Compound, Symmetry, Theory, Rubidium 4p occupation number per atom, Occupied Rb 4p band center relative to the valence band maximum [eV], Mercury 5d occupation number per atom, Occupied Hg 5d band center relative to the valence band maximum [eV], Bromine 4p occupation number per atom, Occupied Br 4p band center relative to the valence band maximum [eV]
Br5Cl2Hg2Rb3, "I4/mmm, No. 139", r2SCAN+rVV10, 6.0, -9.97, 10, -6.07, 5.6, -1.80